{"compound": "Ga4Al3N3As4", "space_group": "Imm2", "method": "TM", "remark": "doubtful: the gap is so narrow that the bands may be crossed or inverted", "calculated band gap [eV]": 0.07}
{"compound": "SnGeSc4S8", "space_group": "R3m", "method": "DFT (PBEsol)", "mh* (harmonic average over directions) [m_0]": 0.781}
{"compound": "Nb2PtS8Ti", "space_group": "P3m1", "method": "r²SCAN+D3(BJ)", "lattice parameter a [Å]": 3.424, "cell parameter along the c axis [Å]": 22.75, "density ρ [g/cm3]": 4.928, "mean distance to the closest neighbouring atom [Å]": 2.437, "shortest S–neighbor distance in the first coordination shell [Å]": 2.363, "largest S–ligand distance in the first coordination shell [Å]": 2.483}
{"compound": "Al2As4Ca2Sr", "space_group": "C2/m", "method": "DFT-LDA", "remark": "doubtful: it includes the strain energy of another functional's geometry", "E_f [eV atom⁻¹]": -0.90}
{"compound": "CrCu2GeSe4", "space_group": "Pmn21", "method": "r2SCAN meta-GGA", "E_f [eV atom⁻¹]": -0.34}
{"compound": "F6InTl", "space_group": "R-3", "system": "lattice parameters set to BiTlF6 values", "method": "r2SCAN meta-GGA", "C33 [GPa]": 69.85, "C44 [GPa]": 33.52, "Voigt-Reuss-Hill Poisson ratio ν_VRH": -0.061, "longitudinal sound speed in the polycrystalline material [km/s]": 2.550, "transverse elastic wave velocity in the polycrystal [km/s]": 1.854, "Debye temperature derived from elastic moduli [K]": 231.6}
{"compound": "ordered ZrIrSi0.75Ge0.25", "space_group": "Pm", "system": "-4.5% strain applied along the [100] axis", "method": "rev-vdW-DF2", "DOS within ~0.4 eV of EF [states/eV per atom]": 0.546}
{"compound": "ordered Zn0.5Hg0.5S0.25Se0.75", "space_group": "P3m1", "method": "PET-MAD-S 1.6 (machine-learned potential)", "isotropic shear modulus μ (Hill approximation) [GPa]": 19.78, "E_VRH [GPa]": 52.95, "C11 [GPa]": 78.24, "C12 [GPa]": 42.04, "C13 [GPa]": 36.66, "C33 [GPa]": 107.2}
{"compound": "ScZr5", "space_group": "Cm", "system": "at 0.5 GPa", "method": "SevenNet-0 (machine-learned potential)", "volume per atom [Å^3/atom]": 23.4}
{"compound": "Be2CuScTe4", "space_group": "Aem2", "method": "DSH", "calculated band gap [eV]": 2.13}
{"compound": "ordered Ta0.25Nb0.75B", "space_group": "Pm-3m", "system": "+1.6% strain applied along the [110] axis", "method": "WC", "DOS within ~0.2 eV of EF [states/eV per atom]": 0.224}
{"compound": "Mg6S4SeTe", "space_group": "Cm", "method": "DFT (PBEsol)", "volume per atom [Å^3/atom]": 24.7}
{"compound": "AlPd6Ta", "space_group": "P4/mmm", "method": "SG4", "volume per atom [Å^3/atom]": 14.6}
{"compound": "AlCo4W", "space_group": "F-43m", "method": "HSE06 hybrid DFT", "DOS within ~0.2 eV of EF [states/eV per atom]": 0.486, "degree of spin polarisation around EF [%]": 8.71}
{"compound": "Na2O4PTl", "space_group": "I-42m", "method": "HSE06+BSE", "binding energy of the lowest zero-momentum exciton [eV]": 0.856, "lowest bright exciton energy [eV]": 3.916, "refractive index n at 589 nm with electron-hole interaction": 1.989}
{"compound": "CoGaNi2O6", "space_group": "R3", "system": "(0001)-plane biaxial strain: +3%", "method": "HSE06 hybrid DFT", "maximum local spin moment [μB]": 1.641}